First-principles data

Crystal, Space group, System, Method, Remark, Result, measured
AlB2-type scandium diboride, P6/mmm, -, PBEsol, -, formation energy from the elements -0.89 eV atom⁻¹, "formation enthalpy -307 kJ/mol, or -1.061 eV/atom (AlB2 type, solution calorimetry)"
BiSbSeTe2, P2/m, -, optB88-vdW, -, atomic volume 33.4 Å^3/atom, -
IrCoGe2, P2_1, "(001) face, 9.6 Å film", PBEsol, -, work function φ 4.69 eV, -
Hf2TiN3, Immm, "(001) face, 18.9 Å film", PET-MAD-S 1.6 (machine-learned potential), -, γ_surf 2.99 J/m^2, -
Fe2Ni3, C2/m, "(100) face, 10.6 Å film", r²SCAN, -, density of states N(E) averaged over approximately EF ± 0.2 eV 0.811 states/eV per atom; spin polarisation of the electronic states near the Fermi level -68.88 %; highest spin moment of any atom 3.048 μ_B, -
Ti3SnS8, P-3m1, -, r2SCAN+rVV10, -, atomic volume 20.3 Å^3/atom, -
ordered CaGeSe1.5Te1.5, Cm, -, PW91, doubtful: it includes the strain energy of another functional's geometry, formation energy from the elements -0.68 eV atom⁻¹, -
ScVGe2, Pmn2_1, -, PBE, -, a-axis lattice constant 3.744 angstrom; unit-cell edge length b 6.900 angstrom; lattice constant c 5.201 angstrom; ρ_calc 5.962 g/cm^3; average nearest-neighbor distance ⟨dNN⟩ 2.594 angstrom; separation of the closest pair of atoms 2.558 angstrom, -
Mg3ZnIn2, P-62m, "(010) surface, 9.9 Å film", PBE, -, γ_surf 0.54 J/m^2, -
γ-magnesium orthosilicate, -, "Sb substitutional on Si, 1 in 4", mBJ, -, highest spin moment of any atom 0.213 μ_B, -
MgCdSSe, P3m1, "(11-20) surface, 4.2 Å film", BLYP, -, ionization potential (IP) 6.07 eV, -
GaAlSbBi, R3m, "(11-20) face, 9.0 Å film", PBE, -, average nearest-neighbor distance ⟨dNN⟩ 2.712 angstrom; slab thickness d between the centres of the outermost atoms 7.542 angstrom; separation of the closest pair of atoms 2.684 angstrom, -
molybdenum diselenide (MoSe2), -, two-dimensional (2D) nanosheet, LDA, -, electron affinity 4.16 eV, -
GdPt3, -, "(111) slab, about 9 Å thick", PBEsol, -, a-axis lattice constant 5.771 angstrom; average nearest-neighbor distance ⟨dNN⟩ 2.827 angstrom; separation of the outermost nuclei along the surface normal 7.465 angstrom, -
Nb2CSn MAX phase, P6_3/mmc, "Cl substitutional on C, 1 in 8", MACE-MPA-0 (machine-learned potential), -, substitutional energy 2.88 eV, -
ordered CdSe0.25Te0.75, Cm, "(010) face, 6.9 Å film", r2SCAN+D3(BJ), -, electron affinity 3.74 eV, -